Measurements on CaMoO4 (I41/a) find a density of 4.23 g/cm³ (powellite, specific gravity of mineral). Within r2SCAN+rVV10, powellite (CaMoO4) is found to have a density ρ of 4.34 g/cm3, an energy relative to the most stable decomposition products of -204 meV per atom and a cohesive energy Ec of 6.05 eV per atom.
Measurements on BaCo2(AsO4)2 (R-3) find an ordered moment of 2.9 μB (single crystal, for Co, 4.2 K, helimagnetic, moments in (001) plane, neutron diffraction). BaCo2(AsO4)2 (#148) was studied in r2SCAN+U (remark: the magnetic order is undecided), where its maximum local magnetic moment equals 2.62 Bohr magnetons, its magnetization equals 0.41 T and its energy by which FM order is favored over the best competing order equals 0.0 meV per magnetic atom.
AgCuCdSiS4 (#82) was studied in HSE06, where its theoretical energy gap equals 2.12 eV.
Within r²SCAN, the (111) surface of MnN (F-43m) is found to have a surface energy of 1.23 J m⁻².
In experiments on CaSiO3 (wollastonite 1A, P-1), the density is 2.9 g/cm³ (X-ray density). CaSiO3 (#19) was studied in r²SCAN, where its density ρ equals 2.99 g/cm3, its energy relative to the most stable decomposition products equals 80 meV per atom and its cohesive energy Ec equals 6.25 eV per atom.
Ta3V7Si6 (#189) was studied in GGA-PBEsol, where its magnetic moment equals 0.00 μB/atom.
Within r²SCAN, a (103) slab of CoNiPt2 (#123) is found to have an electron work function of 4.72 eV.
BTe (P63/mmc) was studied in HSE06, where its theoretical minimum direct band gap equals 3.04 eV.